Calculated properties

Task: estimate the BLYP result for the (112̄0) surface plane of InAl₂N₃ (space group P3m1) (film 9.8 angstroms in thickness) (remark: doubtful: it includes the strain energy of another functional's geometry).
Answer: surface energy σ 1.25 J/m2

Task: estimate the DFT-LDA result for neutral Te_{Bi} in a sheet of BiSbTe₃ (supercell size: 20 atoms, reference: pure elements) (remark: doubtful: it includes the strain energy of another functional's geometry).
Answer: formation enthalpy 1.10 eV

Task: estimate the DFT (PBEsol) result for a slab cut parallel to the (0001) plane of W₂Mo₅ (≈13-Å-thick layer, film plane {111} in the underlying cubic frame).
Answer: N(E) within ~0.2 eV of E_F 0.785 states/eV per atom

Task: estimate the r2SCAN meta-GGA result for a neutral H interstitial in Hf2Ta3C5 (space group C2/m) (30-atom cell, from the pure elements).
Answer: formation enthalpy 1.30 eV

Task: estimate the DFT (PBEsol) result for TaSi₃C₄ (space group P3m1).
Answer: N(E) within ~0.4 eV of E_F 0.289 states/eV per atom

Q: What does DFT (PBE) give for the (010) surface plane of Ni₂GeSi (space group Pmc2₁) (film 5.6 angstroms in thickness)?
A: The work function Φ is 4.21 eV.

Task: estimate the revPBE result for the (100) surface plane of Pb₄SnSeTe₄ (space group Imm2) (film 9.1 angstroms in thickness).
Answer: ionization energy 4.26 eV

Q: What does DFT (PBE) give for TiNbAlC (space group P3̄m1)?
A: The N(E) within ~0.4 eV of E_F is 0.351 states/eV per atom.